When a Sn atom occupying an In lattice site in Pd8In2Bi (space group Cmmm) (1 of 6 replaced) is calculated with PET-MAD-S 1.6 (machine-learned potential), the ΔE_sub is -0.02 eV.